Relaxed structures from a DFT study of a free-standing (001) film of 6 cation layers cut from polar orthorhombic (Pca21) ZrO2; polar axis c, bare, faces named by its polarization as cut

They can include metastable forms, forms that only their symmetry keeps from distorting, and reference structures, such as a clean host or a free molecule. Many lattices were held, and may come from another functional. Learned potentials proposed many of the starting structures, and made any amorphous part.

A film (24 O and 12 Zr atoms), relaxed in r2SCAN+rVV10:
36
Lattice="5.0622 0 0 0 5.2732 0 0 0 29.3" pbc="T T F"
O 3.542 3.736 6.98
O 0.764 1.032 7.325
Zr 2.333 5.028 7.897
Zr 4.675 2.458 8.126
O 1.102 3.709 8.653
O 3.112 1.33 9.046
O 3.475 4.049 9.57
O 0.361 1.707 10.089
Zr 2.019 2.873 10.497
Zr 4.256 0.241 10.85
O 0.823 4.327 11.258
O 2.695 1.342 11.811
O 3.152 3.903 12.169
O 5.011 0.924 12.774
Zr 1.625 5.036 13.135
Zr 3.834 2.407 13.518
O 0.445 3.555 13.878
O 2.291 1.28 14.492
O 2.764 3.99 14.808
O 4.61 1.715 15.422
Zr 1.221 2.863 15.782
Zr 3.429 0.234 16.165
O 0.043 4.346 16.526
O 1.903 1.367 17.131
O 2.36 3.929 17.489
O 4.232 0.943 18.042
Zr 0.799 5.029 18.45
Zr 3.036 2.398 18.803
O 4.694 3.564 19.21
O 1.58 1.222 19.73
O 1.942 3.941 20.254
O 3.953 1.562 20.647
Zr 0.38 2.813 21.174
Zr 2.722 0.243 21.403
O 4.291 4.239 21.974
O 1.512 1.535 22.32

A film (24 O and 12 Zr atoms), relaxed in r2SCAN+rVV10:
36
Lattice="5.0622 0 0 0 5.2732 0 0 0 29.3" pbc="T T F"
O 2.379 5.096 7.005
O 4.874 2.28 7.222
Zr 3.609 3.805 7.888
Zr 1.11 1.039 8.098
O 2.369 2.507 8.693
O 0.016 4.709 9.012
O 2.573 4.961 9.609
O 0.223 1.864 9.947
Zr 1.46 3.457 10.491
Zr 4.005 0.567 10.832
O 2.751 2.149 11.34
O 5.054 4.233 11.775
O 2.512 4.588 12.206
O 4.837 1.404 12.638
Zr 3.587 3.016 13.129
Zr 1.058 0.09 13.515
O 2.301 1.7 13.993
O 5.054 3.77 14.457
O 2.534 4.143 14.843
O 0.225 0.94 15.307
Zr 1.468 2.55 15.785
Zr 4.002 4.897 16.171
O 2.751 1.236 16.662
O 0.014 3.326 17.094
O 2.534 3.68 17.525
O 4.838 0.492 17.96
Zr 3.584 2.073 18.468
Zr 1.066 4.456 18.809
O 2.303 0.777 19.353
O 5.015 2.953 19.691
O 2.509 3.205 20.288
O 0.157 0.134 20.606
Zr 1.415 1.602 21.202
Zr 3.979 4.109 21.412
O 2.714 0.361 22.078
O 0.147 2.818 22.295
